Simulation summary

- BaTc$_2$F$_{11}$ in I4/mcm, no. 140: r2SCAN meta-GGA mean Bader charge on barium atoms 1.80 e, mean Bader charge on technetium atoms 2.59 e, mean Bader charge on fluorine atoms -0.63 e
- MgZr$_4$Co$_5$ in P4/mmm, no. 123: r2SCAN meta-GGA mean Bader charge on magnesium atoms 1.54 e, mean Bader charge on zirconium atoms 1.35 e, mean Bader charge on cobalt atoms -1.39 e
- Ca$_3$MgI$_2$Br$_6$ in C2/m, no. 12: r²SCAN+rVV10 mean Bader charge on calcium atoms 1.55 e, mean Bader charge on magnesium atoms 1.72 e, mean Bader charge on iodine atoms -0.74 e, mean Bader charge on bromine atoms -0.82 e
- BaMn$_3$O$_6$ in C2/m, no. 12: r²SCAN+U mean Bader charge on barium atoms 1.59 e, mean Bader charge on manganese atoms 1.86 e, mean Bader charge on oxygen atoms -1.19 e
- LaPdAl in Pbcm, no. 57: r2SCAN meta-GGA mean Bader charge on lanthanum atoms 1.28 e, mean Bader charge on palladium atoms -1.84 e, mean Bader charge on aluminum atoms 0.56 e
- Li$_4$MgPt$_2$In in P$\bar{4}$m2, no. 115: r2SCAN meta-GGA mean Bader charge on lithium atoms 0.85 e, mean Bader charge on magnesium atoms 1.44 e, mean Bader charge on platinum atoms -2.47 e, mean Bader charge on indium atoms 0.09 e
- CrV3O9 in C2/c: r²SCAN+U mean Bader charge on chromium atoms 2.00 e, mean Bader charge on vanadium atoms 2.33 e, mean Bader charge on oxygen atoms -1.00 e
- KCu(HSeO$_3$)$_2$Br in P2/c, no. 13: r²SCAN+U mean Bader charge on potassium atoms 0.89 e, mean Bader charge on copper atoms 1.23 e, mean Bader charge on hydrogen atoms 0.65 e, mean Bader charge on selenium atoms 2.07 e, mean Bader charge on bromine atoms -0.71 e, mean Bader charge on oxygen atoms -1.14 e
- LiCdZnF$_6$ in P4$_2$nm, no. 102: r2SCAN meta-GGA mean Bader charge on lithium atoms 0.93 e, mean Bader charge on cadmium atoms 1.60 e, mean Bader charge on zinc atoms 1.67 e, mean Bader charge on fluorine atoms -0.70 e
- CaHf2F11 in Ibam: r2SCAN meta-GGA mean Bader charge on calcium atoms 1.74 e, mean Bader charge on hafnium atoms 2.94 e, mean Bader charge on fluorine atoms -0.69 e
- Sc$_3$Se$_2$S in Immm, no. 71: r2SCAN meta-GGA mean Bader charge on scandium atoms 1.59 e, mean Bader charge on selenium atoms -1.50 e, mean Bader charge on sulfur atoms -1.77 e
- Nd4Ga2O9 in P21/c: r2SCAN meta-GGA mean Bader charge on neodymium atoms 2.23 e, mean Bader charge on gallium atoms 1.88 e, mean Bader charge on oxygen atoms -1.41 e
- FeRhNbO$_6$ in P4$_2$nm, no. 102: r²SCAN+U mean Bader charge on iron atoms 1.97 e, mean Bader charge on rhodium atoms 1.70 e, mean Bader charge on niobium atoms 2.89 e, mean Bader charge on oxygen atoms -1.09 e
- Ba$_5$Al in P4/mmm, no. 123: r2SCAN meta-GGA mean Bader charge on barium atoms 0.33 e, mean Bader charge on aluminum atoms -1.59 e
- Ca$_8$Mg$_2$Au in C2/m, no. 12: r2SCAN meta-GGA mean Bader charge on calcium atoms 1.11 e, mean Bader charge on magnesium atoms -2.78 e, mean Bader charge on gold atoms -3.36 e
- Sr$_2$CuAuAl$_4$ in Amm2, no. 38: r2SCAN meta-GGA mean Bader charge on strontium atoms 1.33 e, mean Bader charge on copper atoms -2.27 e, mean Bader charge on gold atoms -3.27 e, mean Bader charge on aluminum atoms 0.72 e